Simulation summary

crystal	symmetry	system	expt.	functional	calculated bandgap [eV]
AgInS2	I4/mcm	-	AgInS2 (tetragonal chalcopyrite, I-42d): band gap 1.87 eV	HSE06@PBE	1.19
monoclinic AlGa2InSe6	Cm	-	-	HSE06@PBE	1.02
triclinic SiPCl	P1	-	-	PBEsol+D3(BJ)	0.75
orthorhombic BaPd2SbBi	Pmm2	(001)-plane biaxial strain: -2.4%	-	WC	0.00